{"compound": "In₂Al₆As₆BiSb", "space_group": "Cm", "method": "PBEsol+D3", "remark": "doubtful: it includes the strain energy of another functional's geometry", "mixing enthalpy with respect to P3m1 InAl₃As₃Sb and P3m1 InAl₃As₃Bi [meV per atom]": 0.177}